Simulation summary

Calculations on the elementary step CH₃CH₂I* ⟶ CH₂CH₂I* + H* on a Ru(0001) surface precovered with 1,5-cyclooctadiene at 1.3 nm⁻² (1.59 nm² cell, cod: 1,5-cyclooctadiene) with harmonic transition-state theory on optB88-vdW//rev-vdW-DF2 (remark: the same calculation in rev-vdW-DF2 missed its lab check on clean surfaces' barriers; the saddle is mainly another motion than the bond's breaking; may be too fast, as any rise to the separated fragments isn't counted; a reactant or product has no intact minimum; further bonds break past the saddle) yield a log10 kf(200 °C) in s⁻¹ of 12.5, a log10 kf(300 °C) in s⁻¹ of 12.6 and a log10 kf(400 °C) in s⁻¹ of 12.7. Calculations on H loss from adsorbed CH₃CH₂OH to give CH₃CHOH* and H* on Ir(111) after preadsorption of 1.9 C5H5 per nm² (simulation cell of 1.61 nm² in the surface plane) with harmonic transition-state theory on r2SCAN+rVV10//rev-vdW-DF2 (remark: the same calculation in rev-vdW-DF2 missed its lab check on clean surfaces' barriers; the layer has a lower arrangement that the search missed) yield a log10 kf(200 °C) in s⁻¹ of 6.6, a log10 kf(300 °C) in s⁻¹ of 7.7, a log10 kf(400 °C) in s⁻¹ of 8.5 and a log10 of the backward rate constant in site⁻¹ s⁻¹ at 300 °C and unit coverages of 4.8. With harmonic transition-state theory on RPBE//rev-vdW-DF2, we obtain for the reaction cyclo[C(CH3)(O)CHCCHCH]* → cyclo[C(CH3)(O)CHCCCH]* + H* on Rh(100) a log10 kf(200 °C) in s⁻¹ of 7.7, a log10 kf(300 °C) in s⁻¹ of 8.7, a log10 kf(400 °C) in s⁻¹ of 9.4 and a log10 of the backward rate constant in site⁻¹ s⁻¹ at 300 °C and unit coverages of 8.9. With harmonic transition-state theory on optB88-vdW//rev-vdW-DF2, we obtain for the reaction Mo(N(CH3)2)* → Mo(CH3NCH2)* + H* on Mo/Si-terminated tetragonal MoSi2(110) (remark: the same calculation in rev-vdW-DF2 missed its lab check on barriers; the barrier may be too low, as DFT didn't follow the whole path) a log10 kf(200 °C) in s⁻¹ of 6.9, a log10 kf(300 °C) in s⁻¹ of 7.9, a log10 kf(400 °C) in s⁻¹ of 8.7 and a log10 of the backward rate constant in site⁻¹ s⁻¹ at 300 °C and unit coverages of 10.5. Calculations on the Cu(hfac)(cod)* → Cu(cyclo[CH₂CH₂CHCHCH₂CHCHCH])(hfac)* + H* step on the aluminum-terminated θ-CuAl₂(001) surface precovered with 3.8 CH₃ per nm² (1.83 nm² cell, cod: 1,5-cyclooctadiene, hfac: hexafluoroacetylacetonate) with harmonic transition-state theory on RPBE//rev-vdW-DF2 (remark: the surface itself rearranges; a bond is so stretched that an adsorbate may be little more than its pieces; an adsorbed state may be short-lived; it may split as it lands; the search may have missed a lower arrangement of the layer; may be too fast, as any rise to the separated fragments isn't counted) yield a log10 kf(200 °C) in s⁻¹ of -3.6, a log10 kf(300 °C) in s⁻¹ of -0.7 and a log10 kf(400 °C) in s⁻¹ of 1.4. Calculations on the reaction ZrCpCl3* + H* → ZrCl3* + CpH* on Al-terminated D023-ZrAl3(110) with harmonic transition-state theory on r2SCAN+rVV10//rev-vdW-DF2 (remark: the same calculation in rev-vdW-DF2 missed its lab check on barriers; only an estimate, as no saddle converged) yield a base-10 logarithm of the per-site forward rate constant in s⁻¹ at 200 °C and unit coverages of -10.3, a base-10 logarithm of the per-site forward rate constant in s⁻¹ at 300 °C and unit coverages of -6.3, a base-10 logarithm of the per-site forward rate constant in s⁻¹ at 400 °C and unit coverages of -3.5 and a log10 of the backward rate constant in site⁻¹ s⁻¹ at 300 °C and unit coverages of 1.7. Calculations on the loss of one O atom from adsorbed N₂O to the Mo(110) surface, leaving N₂* and O*, at a N(CH₃)₂ precoverage of 4.5 per nm² (simulation cell of 1.12 nm² in the surface plane) with harmonic transition-state theory on optB88-vdW//rev-vdW-DF2 (remark: the same calculation in rev-vdW-DF2 missed its lab check on clean surfaces' barriers; an adsorbed state may be short-lived; it may split as it lands; the barrier may be far too high, as the path may not begin at the reactant's lowest pose; the barrier may be far too high, as the top wasn't joined to the reactant; no saddle, as the path falls straight to the products) yield a log10 kf(200 °C) in s⁻¹ of 9.7, a log10 kf(300 °C) in s⁻¹ of 10.2 and a log10 kf(400 °C) in s⁻¹ of 10.6. With harmonic transition-state theory on optB88-vdW//rev-vdW-DF2, we obtain for the reaction Al(N(CH3)2)Cl2* → AlCl2* + N(CH3)2* on Al/Ru-terminated RuAl(110) (remark: the same calculation in rev-vdW-DF2 missed its lab check on barriers) a log10 kf(200 °C) in s⁻¹ of 5.8, a log10 kf(300 °C) in s⁻¹ of 7.0, a log10 kf(400 °C) in s⁻¹ of 7.9, a log10 of the backward rate constant in site⁻¹ s⁻¹ at 300 °C and unit coverages of 11.7 and a log10 of the reactive sticking probability at 300 °C of 0.0. Calculations on the reaction CH3CH2CH2* → CH3CHCH2* + H* on Si/Ti-terminated C54-TiSi2(131) (axes a < b < c) with harmonic transition-state theory on r2SCAN+rVV10//rev-vdW-DF2 (remark: the same calculation in rev-vdW-DF2 missed its lab check on barriers) yield a log10 kf(200 °C) in s⁻¹ of 7.1, a log10 kf(300 °C) in s⁻¹ of 8.4, a log10 kf(400 °C) in s⁻¹ of 9.2 and a log10 of the backward rate constant in site⁻¹ s⁻¹ at 300 °C and unit coverages of 9.6.